Calculated properties

isolated system of one neutral beryllium atom and one neutral tin atom, projectile: Sn, target: Be at rest, energy: lab frame, scattering: classical, potential: repulsive part, state: lowest found
functional: scalar-relativistic r2SCAN
remark: not checked against measurements
nuclear contribution to the stopping cross section at 1417 eV: 461 eV Å²
nuclear contribution to the stopping cross section at 4252 eV: 755 eV Å²
nuclear contribution to the stopping cross section at 14172 eV: 1100 eV Å²
nuclear contribution to the stopping cross section at 42517 eV: 1360 eV Å²

an isolated pair of neutral He and Rb atoms, lowest electronic state found, classical scattering by the repulsive part of the potential, He striking Rb at rest, by laboratory energy
functional: scalar-relativistic r2SCAN
remark: not checked against measurements
nuclear contribution to the stopping cross section at 105 eV: 15.1 eV Å²
nuclear contribution to the stopping cross section at 314 eV: 21.3 eV Å²
nuclear contribution to the stopping cross section at 1047 eV: 25.8 eV Å²
nuclear contribution to the stopping cross section at 3140 eV: 26.8 eV Å²

isolated system of one neutral palladium atom and one neutral tellurium atom, projectile: Te, target: Pd at rest, energy: lab frame, scattering: classical, potential: repulsive part, state: lowest found
functional: scalar-relativistic r2SCAN
remark: not checked against measurements
nuclear contribution to the stopping cross section at 220 eV: 580 eV Å²
nuclear contribution to the stopping cross section at 660 eV: 1150 eV Å²
nuclear contribution to the stopping cross section at 2199 eV: 2160 eV Å²
nuclear contribution to the stopping cross section at 6597 eV: 3540 eV Å²

isolated system of one neutral boron atom and one neutral carbon atom, projectile: B, target: C at rest, energy: lab frame, scattering: classical, potential: repulsive part, state: lowest found
functional: scalar-relativistic r2SCAN
remark: not checked against measurements
nuclear contribution to the stopping cross section at 190 eV: 99.3 eV Å²
nuclear contribution to the stopping cross section at 570 eV: 128 eV Å²
nuclear contribution to the stopping cross section at 1900 eV: 147 eV Å²
nuclear contribution to the stopping cross section at 5700 eV: 133 eV Å²

isolated system of one neutral neon atom and one neutral antimony atom, projectile: Ne, target: Sb at rest, energy: lab frame, scattering: classical, potential: repulsive part, state: lowest found
functional: scalar-relativistic r2SCAN
remark: not checked against measurements
nuclear contribution to the stopping cross section at 117 eV: 98.3 eV Å²
nuclear contribution to the stopping cross section at 350 eV: 178 eV Å²
nuclear contribution to the stopping cross section at 1166 eV: 289 eV Å²
nuclear contribution to the stopping cross section at 3497 eV: 407 eV Å²

isolated system of one neutral iodine atom and one neutral gold atom, projectile: I, target: Au at rest, energy: lab frame, scattering: classical, potential: repulsive part, state: lowest found
functional: scalar-relativistic r2SCAN
remark: not checked against measurements
nuclear contribution to the stopping cross section at 164 eV: 453 eV Å²
nuclear contribution to the stopping cross section at 493 eV: 913 eV Å²
nuclear contribution to the stopping cross section at 1644 eV: 1780 eV Å²
nuclear contribution to the stopping cross section at 4933 eV: 3000 eV Å²

an isolated pair of neutral Ar and Sn atoms, lowest electronic state found, classical scattering by the repulsive part of the potential, Sn striking Ar at rest, by laboratory energy
functional: scalar-relativistic r2SCAN
remark: not checked against measurements
nuclear contribution to the stopping cross section at 397 eV: 685 eV Å²
nuclear contribution to the stopping cross section at 1191 eV: 1200 eV Å²
nuclear contribution to the stopping cross section at 3972 eV: 2070 eV Å²
nuclear contribution to the stopping cross section at 11915 eV: 3030 eV Å²

an isolated pair of neutral Kr and Ir atoms, lowest electronic state found, classical scattering by the repulsive part of the potential, Kr striking Ir at rest, by laboratory energy
functional: scalar-relativistic r2SCAN
remark: not checked against measurements
nuclear contribution to the stopping cross section at 144 eV: 301 eV Å²
nuclear contribution to the stopping cross section at 431 eV: 591 eV Å²
nuclear contribution to the stopping cross section at 1436 eV: 1130 eV Å²
nuclear contribution to the stopping cross section at 4308 eV: 1860 eV Å²

isolated system of one neutral vanadium atom and one neutral cesium atom, projectile: V, target: Cs at rest, energy: lab frame, scattering: classical, potential: repulsive part, state: lowest found
functional: scalar-relativistic r2SCAN
remark: not checked against measurements
nuclear contribution to the stopping cross section at 138 eV: 264 eV Å²
nuclear contribution to the stopping cross section at 415 eV: 482 eV Å²
nuclear contribution to the stopping cross section at 1383 eV: 829 eV Å²
nuclear contribution to the stopping cross section at 4150 eV: 1290 eV Å²

isolated system of one neutral molybdenum atom and one neutral gold atom, projectile: Mo, target: Au at rest, energy: lab frame, scattering: classical, potential: repulsive part, state: lowest found
functional: scalar-relativistic r2SCAN
remark: not checked against measurements
nuclear contribution to the stopping cross section at 149 eV: 341 eV Å²
nuclear contribution to the stopping cross section at 446 eV: 673 eV Å²
nuclear contribution to the stopping cross section at 1487 eV: 1320 eV Å²
nuclear contribution to the stopping cross section at 4461 eV: 2230 eV Å²

isolated system of one neutral strontium atom and one neutral antimony atom, projectile: Sb, target: Sr at rest, energy: lab frame, scattering: classical, potential: repulsive part, state: lowest found
functional: scalar-relativistic r2SCAN
remark: not checked against measurements
nuclear contribution to the stopping cross section at 239 eV: 647 eV Å²
nuclear contribution to the stopping cross section at 717 eV: 1180 eV Å²
nuclear contribution to the stopping cross section at 2390 eV: 2160 eV Å²
nuclear contribution to the stopping cross section at 7169 eV: 3410 eV Å²

isolated system of one neutral germanium atom and one neutral selenium atom, projectile: Se, target: Ge at rest, energy: lab frame, scattering: classical, potential: repulsive part, state: lowest found
functional: scalar-relativistic r2SCAN
remark: not checked against measurements
nuclear contribution to the stopping cross section at 209 eV: 405 eV Å²
nuclear contribution to the stopping cross section at 626 eV: 760 eV Å²
nuclear contribution to the stopping cross section at 2087 eV: 1430 eV Å²
nuclear contribution to the stopping cross section at 6262 eV: 2210 eV Å²